Computed values

Compound; Space group; Case; Functional; Remark; Result
Co2AgCu2Al5; Cm; -; r2SCAN; doubtful: the average over energy may be far from the value at the Fermi level itself, and can even change the other way; DOS within ~0.4 eV of EF 0.365 states/eV per atom
Rh3S8; R-3; neutral S interstitial, 33-atom cell, Rh-rich; PET-OMat-S (machine-learned potential); -; formation energy E_f 3.73 eV
PtNi₄Cu₄; I4/mmm, No. 139; -; PET-OMat-S (machine-learned potential); -; mean atomic volume 11.8 Å3/atom
HfTiCu; P4/nmm, No. 129; -; PET-MAD-S 1.6 (machine-learned potential); without LO-TO splitting; highest-frequency Γ mode without LO–TO splitting 275 cm^-1